CuNi3 (P4/mmm) by PBEsol -> density of states within about 0.4 eV of the Fermi level 1.278 states/eV per atom, spin polarisation near the Fermi level -55.67 %, largest spin moment on one atom 0.634 μB
Ti2W3 (R-3m), (0001) surface, 13.7 Å film by PBEsol -> density of states within about 0.2 eV of the Fermi level 1.144 states/eV per atom
ZnSr2NSb (P21/m), cadmium-for-zinc substitution (Cd_Zn), substituted fraction x = 1/8 by r²SCANh -> computed widest gap near the Fermi level 1.179 eV, computed gap between filled and empty levels 1.179 eV
Ni3PtY2Si4 (P-4m2), neutral missing yttrium atom (v_Y), 30-atom cell, μi = μi(pure element) by HSE06 (remark: doubtful: it includes the strain energy of another functional's geometry) -> formation energy 5.08 eV